{"compound": "rhombohedral Ag2RhCl6", "space_group": "R-3", "method": "DFT-HSE06", "calculated electronic band gap [eV]": 0.00}